DFT results

Formula & Case & Method & Remark & Ground-state Bader charge of O [e] & Bader charge on core-ionised O, counting the hole's positive charge [e] & Adsorbate Bader electron gain in the core-hole state (overstates charge transfer) \\
\hline
bare monoclinic-phase HfO2 (-111) substrate & O atom (bonded to C, and to Hf of the surface; O-C 1.27 Å, O-surface Hf 2.20 Å) of intact adsorbed dicobalt hexacarbonyl tert-butylacetylene, coverage 0.76 per nm² & r2SCAN on r2SCAN+rVV10 geometries & at best metastable, as a reacted form is lower & -1.23 & -0.74 & 0.24 \\